First-principles data

Q: What does HSE06 give for an O vacancy with added NH near the interface of amorphous HfO$_2$ on amorphous In$_2$O$_3$ (distance from interface 1 into the amorphous In$_2$O$_3$: 0.6 Å) (remark: one site in one model; the glass itself may hold the carrier; the passivant doesn't stay bonded at the defect; includes a wider rearrangement of the stack; this method missed its lab check)?
A: The ε(+4/+2) − E$_{VBM}$, a-In$_2$O$_3$ is 1.50 eV.